Computed values

- amorphous In-Ga-Zn oxide (In:Ga:Zn = 1:1:4), Zn atom (bonded to 4 O; 2.55 Å from the defect) at interstitial H (charge +1; as a hydroxyl; nearest metals Zn at 2.3 Å, Zn at 2.5 Å, Zn at 2.5 Å, In at 2.6 Å and Ga at 2.7 Å): HSE06 on r2SCAN geometries (remark: such values missed their lab check; a learned potential made the glass; the sign means little, as η is near 1) nuclear quadrupole coupling constant C_Q of ⁶⁷Zn -15.7 MHz
- indium zinc oxide (amorphous, 1 In per 2 Zn), Zn atom (bonded to 3 O; to 4 O without the defect; 2.00 Å from the defect) at an O vacancy (charge 0; the missing O was bonded to 2 In and 3 Zn; nearest metals Zn at 2.0 Å, In at 2.0 Å, Zn at 2.1 Å, In at 2.2 Å and Zn at 2.5 Å): r²SCAN (remark: such values missed their lab check; a learned potential made the glass; it may ionize in a larger cell) nuclear quadrupole coupling constant C_Q of ⁶⁷Zn 17.9 MHz, electric field gradient asymmetry parameter 0.42